First-principles data

copper(III) fluoride (CuF3) [R-3c]; PBEsol; mean linear thermal expansion at 300 K in the full quasi-harmonic approximation by PBEsol 24.3 10⁻⁶/K; share of the positive part of the expansion at 300 K that modes with a negative Grüneisen parameter cancel, by PBEsol 2 %
LaAuBi2 [P4/nmm]; r2SCAN, intrinsic part, bands filled at 300 K; spin Hall conductivity in r2SCAN 370 ħ/e S/cm; spin Hall conductivity in r2SCAN with the spin along its own flow 189 ħ/e S/cm
ScZn10Al2 [Immm]; r2SCAN+rVV10; volume 14.8 Å³ per atom
strontium bromide (SrBr2) [Pnma]; r2SCAN+rVV10; energy of formation -2.42 eV per atom [lab value: SrBr2 (P4/n): formation enthalpy = -717.6 kJ/mol (298 K)]
Be3TaBO7 [R3m]; HSE06; calculated least direct gap 5.36 eV
ScAl3O3N2 [P63mc]; r²SCAN; density 3.59 g/cm³; energy above competing phases 34 meV/atom; cohesive energy 6.34 eV/atom
c-sodium thiophosphate; r2SCAN, of the electrons alone, at long wavelengths; birefringence 0.000; refractive index 1.997
TlAsO3 [R-3]; r2SCAN+rVV10; net moment 0.00 μB per atom